Calculated properties

When the dissociation of adsorbed CH2NC(CH2)N into adsorbed CH2CN and CH2N on the Si-terminated NiSi2(111) surface is calculated with rev-vdW-DF2 (remark: this method missed its lab check), the forward barrier E_a,fwd, referenced to the adsorbed reactant is 0.68 eV.

When the Cl-transfer step from adsorbed Al(CH3)3Cl to the Ru(0001) surface, Al(CH3)3Cl* → Al(CH3)3* + Cl* is calculated with rev-vdW-DF2 (remark: this method missed its lab check; a bond is so stretched that an adsorbate may be little more than its pieces; the barrier may be far too high, as the path may not begin at the reactant's lowest pose; further bonds break past the saddle), the forward barrier E_a,fwd, referenced to the adsorbed reactant is 1.59 eV.

When CH2NCH2(a) → CH2NCH(a) + H(a) on CoAl(110)-Al/Co is calculated with RPBE//rev-vdW-DF2, the forward barrier E_a,fwd, referenced to the adsorbed reactant is 0.61 eV.

We ran RPBE//rev-vdW-DF2 on the reaction CCCC* → CCC* + C* on Mo(321) (remark: the saddle has no imaginary mode on a rigid slab) and found that its forward barrier E_a,fwd, referenced to the adsorbed reactant is 1.05 eV.

When the reaction CHNC* → CH* + CN* on Ni-terminated δ-Ni2Si(100) (axes b < a < c) is calculated with optB88-vdW//rev-vdW-DF2 (remark: the same calculation in rev-vdW-DF2 missed its lab check), the forward barrier E_a,fwd, referenced to the adsorbed reactant is 0.71 eV.

When the reaction Mo(N(CH3)2)2* → Mo(CH3NCH2)(N(CH3)2)* + H* on Si-terminated tetragonal MoSi2(112) is calculated with r2SCAN+rVV10//rev-vdW-DF2 (remark: the same calculation in rev-vdW-DF2 missed its lab check; the barrier may be too low, as DFT didn't follow the whole path), the forward barrier E_a,fwd, referenced to the adsorbed reactant is 0.71 eV.

When the reaction SiH3N(C(CH3)(NCH3))(CH3)* → Me-amd* + SiH3* on Si-terminated CoSi2(111) (Me-amd: N,N'-dimethylacetamidinate) is calculated with rev-vdW-DF2 (remark: this method missed its lab check), the forward barrier E_a,fwd, referenced to the adsorbed reactant is 0.78 eV and the E_TS − E(gas-phase reactant) is -0.32 eV.

We ran optB88-vdW//rev-vdW-DF2 on the reaction SiCl2I2* → SiClI2* + Cl* on Si-terminated C49-TiSi2(021) (axes a < c < b) (remark: the same calculation in rev-vdW-DF2 missed its lab check; a lower path, on which other bonds change too, may exist) and found that its forward barrier E_a,fwd, referenced to the adsorbed reactant is 0.49 eV and its E_TS − E(gas-phase reactant) is -0.20 eV.

When the dissociation step *CH3N(CH3)CCH → *N(CH3)2 + *CHC on the (110) facet of NiAl terminated by both Al and Ni is calculated with RPBE//rev-vdW-DF2, the forward barrier E_a,fwd, referenced to the adsorbed reactant is 0.89 eV and the E_TS − E(gas-phase reactant) is -0.47 eV.

When H loss from adsorbed MoO(NH3)Cl2 to give MoO(NH2)Cl2* and H* on β-Mo2N(001) with Mo/N termination is calculated with RPBE//rev-vdW-DF2, the forward barrier E_a,fwd, referenced to the adsorbed reactant is 0.97 eV.

We ran r2SCAN+rVV10//rev-vdW-DF2 on the reaction Ti(N(CH3)2)(NH3)* → Ti(N(CH3)2)* + NH3* on N/Ti-terminated TiN(100) (remark: the same calculation in rev-vdW-DF2 missed its lab check) and found that its forward barrier E_a,fwd, referenced to the adsorbed reactant is 0.86 eV.

We ran rev-vdW-DF2 on cyclo[C(CH2CH3)CH2CH2CH2CH2]_ads → cyclo[C(CH2CH3)CH2CH2CH2CH]_ads + H_ads at the rhodium (211) surface (remark: this method missed its lab check) and found that its forward barrier E_a,fwd, referenced to the adsorbed reactant is 0.05 eV.